AlZrTaO6 (space group P42nm), neutral O vacancy (site 3 of 3), 36-atom cell, from the pure elements by r2SCAN+D3(BJ)-ATM (remark: doubtful: it includes the strain energy of another functional's geometry) -> formation energy 7.15 eV
Sn4GeSi9 (space group Cm), neutral Sn vacancy (site 1 of 4), 42-atom cell, from the pure elements by PBEsol (remark: doubtful: it relaxed to a cell whose proportions differ from the given one's by over 8%) -> formation energy -0.50 eV
Hf2TiGeO8 (space group P2), neutral Hf vacancy (site 2 of 2), 36-atom cell, from the pure elements by PBEsol (remark: doubtful: two programs disagree under PBEsol) -> formation energy 15.83 eV
γ-Ni<sub>31</sub>Si<sub>12</sub>, neutral V<sub>Si</sub> defect (site 5 of 5), 43-atom cell, Si-rich by r2SCAN -> formation energy 2.69 eV
VMo<sub>3</sub>Ge<sub>5</sub>Si<sub>3</sub> (space group Pm), neutral vanadium antisite on the Mo site (site 1 of 3), 24-atom cell, from the pure elements by SevenNet-l3i5 (machine-learned potential) -> formation energy 0.06 eV
BaMo<sub>6</sub>Te<sub>8</sub> (space group R-3), neutral C<sub>i</sub> defect, 30-atom cell, from the pure elements by HSE06 (remark: doubtful: it includes the strain energy of another functional's geometry) -> formation energy 2.65 eV
TlCuF<sub>3</sub> (space group I4/mcm), neutral V<sub>Cu</sub> defect, 30-atom cell, from the pure elements by PBEsol -> formation energy 2.01 eV
La<sub>3</sub>Y<sub>5</sub>S<sub>8</sub> (space group R-3m), neutral V<sub>S</sub> defect (next to 2 La and 4 Y), 32-atom cell, from the pure elements by HSE06 (remark: doubtful: it includes the strain energy of another functional's geometry) -> formation energy 4.38 eV
CsRbTe<sub>3</sub> (space group Cc), neutral Cs<sub>Rb</sub> defect, 30-atom cell, from the pure elements by SevenNet-l3i5 (machine-learned potential) -> formation energy -0.09 eV
Pb3CdSnS5 (space group Cm), neutral Pb vacancy (site 2 of 3), 30-atom cell, from the pure elements by PET-MAD-S 1.6 (machine-learned potential) -> formation energy 1.28 eV
BaMg<sub>2</sub>AgIn (space group I4mm), neutral V<sub>In</sub> defect, 45-atom cell, from the pure elements by SevenNet-l3i5 (machine-learned potential) -> formation energy 0.89 eV
MgZn<sub>6</sub>O<sub>7</sub> (space group R3m), neutral V<sub>Zn</sub> defect (site 1 of 6), 42-atom cell, from the pure elements by PBEsol+D3 (remark: doubtful: it includes the strain energy of another functional's geometry) -> formation energy 6.30 eV
Sc2HfPd9 (space group P4/mmm), neutral Pd vacancy (site 3 of 4), 24-atom cell, from the pure elements by PET-OMat-S (machine-learned potential) -> formation energy 1.92 eV
zinc-blende InSb (space group F-43m), neutral Sb vacancy, 32-atom cell, Sb-rich by r2SCAN -> formation energy 2.95 eV
La<sub>6</sub>Ir<sub>2</sub>PtNi (space group R3), neutral H<sub>i</sub> defect, 30-atom cell, from the pure elements by optB88-vdW (remark: doubtful: it includes the strain energy of another functional's geometry) -> formation energy -0.80 eV
La<sub>2</sub>Au<sub>3</sub>Zn<sub>6</sub> (space group P31m), neutral Au<sub>La</sub> defect, 33-atom cell, from the pure elements by r2SCAN+D4 (remark: doubtful) -> formation energy 2.52 eV
La<sub>2</sub>FeZnO<sub>6</sub> (space group R-3), neutral Fe<sub>La</sub> defect, 40-atom cell, from the pure elements by r2SCAN+rVV10 (remark: doubtful: the cells may differ in a second way, such as a distortion that only some of them made, so their differences needn't come from the stated change) -> formation energy 7.43 eV
Ge3Si (space group Cmcm), neutral Cu interstitial, 32-atom cell, Ge-rich by PET-OMAD-S (machine-learned potential) -> formation energy 1.51 eV
HfTaNbC<sub>3</sub> (space group P3m1), neutral O<sub>i</sub> defect, 48-atom cell, from the pure elements by r2SCAN+rVV10 -> formation energy 0.50 eV
Mg8Pd2Sn3 (space group Cmmm), neutral Mg vacancy (7-fold site), 26-atom cell, from the pure elements by TM (remark: doubtful: it includes the strain energy of another functional's geometry) -> formation energy 1.42 eV
Cd<sub>4</sub>SSe<sub>3</sub> (space group Pm), neutral Cd<sub>i</sub> defect, 32-atom cell, from the pure elements by LDA (remark: doubtful: it includes the strain energy of another functional's geometry) -> formation energy 1.52 eV
SrIn<sub>2</sub>SnO<sub>6</sub> (space group R3), neutral V<sub>In</sub> defect (site 2 of 2), 40-atom cell, from the pure elements by r2SCAN -> formation energy 8.83 eV
SrAu<sub>4</sub>Sn (space group F-43m), neutral Sn<sub>Au</sub> defect, 24-atom cell, from the pure elements by vdW-DF3-opt1 (remark: doubtful: it includes the strain energy of another functional's geometry) -> formation energy 0.04 eV
ZnGa<sub>3</sub>Al<sub>12</sub> (space group P4/mmm), neutral N<sub>i</sub> defect, 32-atom cell, from the pure elements by optPBE-vdW (remark: doubtful: it includes the strain energy of another functional's geometry) -> formation energy -0.66 eV